Q: What does DFT (PBEsol) give for a carbon substitutional on nitrogen (next to 3 Ge) in ordered Ge1.5Si1.5N4 (P-6, No. 174) (site fraction 1/16)?
A: The total spin moment m_s of the cell is 1 μB and the largest on-site spin moment is 0.408 μB.

Q: What does DFT (PBE) give for O substituting for N (site 4 of 4) in alpha-Si3N4 (P31c) (1 in 16) (remark: doubtful)?
A: The total spin moment m_s of the cell is 0.435 μB and the largest on-site spin moment is 0.015 μB.